{"compound": "theta-Al₂O₃", "system": "Mg–Mg defect pair (Mg_Al–Mg_Al), charge 0, spin 1, on the Al site with 6 O at a mean 1.93 Å and the Al site with 6 O at a mean 1.93 Å, about Ci symmetry, nucleus: O with 2 Al at 1.75 to 1.92 Å and 2 Mg at 2.01 to 2.06 Å, 2.83 Å from the atom with the most spin, mean of 2 alike", "method": "DD-PBE0 on HSE06 geometries", "¹⁷O isotropic hyperfine coupling constant [MHz]": -1.56, "electron–nuclear dipolar coupling constant T for ¹⁷O (A∥ = A_iso + 2T) [MHz]": -2.14, "¹⁷O NQCC [MHz]": -2.02, "spin density integrated over the atom's Voronoi cell [electrons]": 0.021}
{"compound": "monoclinic HfO₂", "system": "Lu–Ti defect pair (Lu_Hf–Ti_Hf), charge 0, spin 1/2, about C1 symmetry, nucleus: O with 1 Ti at 1.82 Å, 1 Hf at 2.19 Å and 1 Lu at 2.24 Å, 2.58 Å from the atom with the most spin", "method": "DD-PBE0 on HSE06 geometries", "¹⁷O isotropic hyperfine coupling constant [MHz]": -14.4, "electron–nuclear dipolar coupling constant T for ¹⁷O (A∥ = A_iso + 2T) [MHz]": -15.4, "spin density integrated over the atom's Voronoi cell [electrons]": 0.094}
{"compound": "wurtzite ZnO", "system": "Ag–vacancy defect pair (Ag_Zn–V_Zn), charge 0, spin 1/2, about Cs symmetry, nucleus: O with 4 Zn at 1.98 Å, 2.98 Å from the atom with the most spin", "method": "PBEsol on HSE06 geometries", "remark": "not a gapped ground state in this method", "¹⁷O isotropic hyperfine coupling constant [MHz]": -1.59, "electron–nuclear dipolar coupling constant T for ¹⁷O (A∥ = A_iso + 2T) [MHz]": -6.17, "spin density integrated over the atom's Voronoi cell [electrons]": 0.039}
{"compound": "anatase TiO₂", "system": "F–Y defect pair (F_O–Y_Ti), charge +1, spin 1/2, about C2v symmetry, nucleus: O with 3 Ti at 1.92 to 1.99 Å, 2.69 Å from the atom with the most spin, mean of 4 alike", "method": "r2SCAN on HSE06 geometries", "remark": "a lower, rearranged state exists; in a test radical the isotropic part was over 25% off the all-electron value", "¹⁷O isotropic hyperfine coupling constant [MHz]": -11.8, "electron–nuclear dipolar coupling constant T for ¹⁷O (A∥ = A_iso + 2T) [MHz]": -7.87}